## methyl-functionalized amorphous SiO$_2$ (model of SiOCH) with 2.8 Si-CH$_3$/nm² and 1.4 OH/nm², reaction OH* + pyrrole → NC4H4* + H2O, 1.45 nm² cell
r2SCAN+rVV10 results
remark: one patch of a glass that a learned potential made; the slab may have a lower form
length of the new Si-N bond in the product: 1.72 Å

## β-Si$_3$N$_4$(0001) functionalized with 6.0 NH$_2$ and 6.0 NH per square nanometer, reaction N-H* + SiH2(NEt2)2 → N-SiH(NEt2)2* + H2 (first ligand exchange), 1.50 nm² cell
r2SCAN+rVV10 results
length of the new Si-N bond in the product: 1.71 Å